Compound & System & Functional & QTAIM atomic charge of Ga in the ground state [e] & Shift in the QTAIM atomic charge of Ga from its value in the defect-free crystal [e] \\
\hline
zincblende gallium arsenide & C$_\text{As}$ center, charge -1, atom: Ga with 1 C at 2.05 Å and 3 As at 2.52 Å, 2.0 Å from the defect & r2SCAN & 0.82 & 0.15 \\